With r2SCAN, we obtain for ThVS3 in Pnma a largest local moment of 2.20 μ_B, a μ_0M_s of 0.00 T and an energetic preference for ferromagnetism over the lowest-lying alternative ordering of -24 meV per magnetic atom.
With r2SCAN, we obtain for Ti2FeRh5B2 in P4/mbm a ΔEf of -0.6 eV/atom.
Calculations on MoB2O6 in P1 with r2SCAN yield a computed energy gap of 2.9 eV.
With r²SCAN+rVV10, we obtain for FeGa2Se4 in P-42c a G of 22 GPa and a Young's modulus of 57 GPa.
With PBE, we obtain for ZrRe3B4 in P63/m a ΔEf of -0.4 eV/atom.
Calculations on L12 LaSn3 in Pm-3m with PBE yield a crystallographic density Dx of 7.35 g/cm^3, a decomposition energy ΔEd (compound minus competing phases) of -22 meV per atom, an atomisation energy per atom of 4.01 eV/atom and an electronic DOS g(EF) of 0.76 per eV per atom.
With r²SCAN+D4, we obtain for PH3S in P-1 a ΔEf of -0.1 eV/atom.
Calculations on cubic elpasolite Cs2KYF6 with r2SCAN yield a computed Eg (direct) of 7.56 eV.
Calculations on CsCr2OS2 in P4/mmm with PBE yield a largest local moment of 2.39 μ_B, a μ_0M_s of 0.00 T, an abs(P(EF)) of 0.0 % and an energetic preference for ferromagnetism over the lowest-lying alternative ordering of -189 meV per magnetic atom.
Calculations on K2WO4 in C2/m with r2SCAN yield a computed energy gap of 5.2 eV.
With r2SCAN, we obtain for NpTc2Al in Fm-3m a crystallographic density Dx of 11.64 g/cm^3, a decomposition energy ΔEd (compound minus competing phases) of 49 meV per atom, an atomisation energy per atom of 5.41 eV/atom and an electronic DOS g(EF) of 1.06 per eV per atom.
Calculations on GeCH6 in Cmc21 with r²SCAN+D4 yield a crystallographic density Dx of 1.62 g/cm^3 and a decomposition energy ΔEd (compound minus competing phases) of 121 meV per atom.
Calculations on beta-ZrNiH in Cmcm with PBE yield a compression modulus of 143 GPa.
With r2SCAN, we obtain for (PHClF)(PClF2) in P1 a ΔEf of -1.5 eV/atom.
Calculations on HfPdGe in Pnma with r2SCAN yield a crystallographic density Dx of 11.81 g/cm^3, a decomposition energy ΔEd (compound minus competing phases) of -128 meV per atom, an atomisation energy per atom of 5.64 eV/atom and an electronic DOS g(EF) of 0.047 per eV per atom.
With r2SCAN, we obtain for Ba5Al5Sn in P-6m2 a computed energy gap of 0.0 eV.